compound & symmetry & system & functional & result \\
\hline
ZnAlAsS & R3m & gap: HSE06, wavelength: 589, thickness: 500 & r2SCAN+rVV10 with independent particles and HSE06's gap, at 589 nm & sub-direct-gap refractive index n(589 nm) 2.721; optical birefringence at λ = 589 nm (provided ħω is below the direct bandgap) 0.005 \\
zircon (ZrSiO$_{4}$) & - & gap: HSE06, wavelength: 589, thickness: 500 & r2SCAN with independent particles and HSE06's gap, at 589 nm & sub-direct-gap refractive index n(589 nm) 1.913; optical birefringence at λ = 589 nm (provided ħω is below the direct bandgap) 0.059 \\
Mg4Te3Se & P-4m2 & gap: G0W0, wavelength: 589, thickness: 10000 & r2SCAN with independent particles and G0W0's gap, at 589 nm & sub-direct-gap refractive index n(589 nm) 2.20; optical birefringence at λ = 589 nm (provided ħω is below the direct bandgap) 0.011 \\
hexagonal ZnS & - & gap: G0W0, wavelength: 589, thickness: 500 & r2SCAN with independent particles and G0W0's gap, at 589 nm & sub-direct-gap refractive index n(589 nm) 2.32; optical birefringence at λ = 589 nm (provided ħω is below the direct bandgap) 0.017 \\
Y$_{4}$Zr$_{3}$O$_{12}$ & P$\bar{1}$, No. 2 & gap: HSE06, wavelength: 589, thickness: 500 & r2SCAN with independent particles and HSE06's gap, at 589 nm & sub-direct-gap refractive index n(589 nm) 2.02; optical birefringence at λ = 589 nm (provided ħω is below the direct bandgap) 0.047 \\
Na$_{2}$Ti$_{6}$O$_{13}$ & C2/m, No. 12 & gap: HSE06, wavelength: 589, thickness: 500 & r2SCAN with independent particles and HSE06's gap, at 589 nm & sub-direct-gap refractive index n(589 nm) 2.17; optical birefringence at λ = 589 nm (provided ħω is below the direct bandgap) 0.119 \\
Sr6Y2Al4O15 & C2 & - & an independent-particle absorption spectrum (r2SCAN, shifted to HSE06's gap) & sub-direct-gap refractive index n(589 nm) 1.79; calculated absorption onset offset E$_{onset}$ − E$_{g}$ 0.34 eV; birefringence value (Δn) at λ = 589 nm 0.021; 589 nm refractive index 1.792 \\
Ba$_{3}$Ga$_{4}$O$_{9}$ & P$\bar{1}$, No. 2 & gap: HSE06, wavelength: 589, thickness: 500 & r2SCAN with independent particles and HSE06's gap, at 589 nm & sub-direct-gap refractive index n(589 nm) 1.788; optical birefringence at λ = 589 nm (provided ħω is below the direct bandgap) 0.024 \\
pseudobrookite-type CoTi$_{2}$O$_{5}$ & - & gap: HSE06, wavelength: 589, thickness: 500 & r2SCAN+U with independent particles and HSE06's gap, at 589 nm & sub-direct-gap refractive index n(589 nm) 2.30; optical birefringence at λ = 589 nm (provided ħω is below the direct bandgap) 0.132 \\
Zn$_{2}$SiO$_{4}$-I & - & gap: own, wavelength: 589, thickness: 500 & r2SCAN with independent particles and r2SCAN's gap, at 589 nm & sub-direct-gap refractive index n(589 nm) 1.76; optical birefringence at λ = 589 nm (provided ħω is below the direct bandgap) 0.022 \\
Tl$_{2}$Ti$_{4}$O$_{9}$ & C2/m, No. 12 & gap: HSE06, wavelength: 589, thickness: 500 & r2SCAN with independent particles and HSE06's gap, at 589 nm & sub-direct-gap refractive index n(589 nm) 2.33; optical birefringence at λ = 589 nm (provided ħω is below the direct bandgap) 0.109 \\
Ba$_{3}$Ge$_{6}$O$_{9}$N$_{4}$ & P3, No. 143 & gap: HSE06, wavelength: 589, thickness: 500 & r2SCAN with independent particles and HSE06's gap, at 589 nm & sub-direct-gap refractive index n(589 nm) 1.86; optical birefringence at λ = 589 nm (provided ħω is below the direct bandgap) 0.011 \\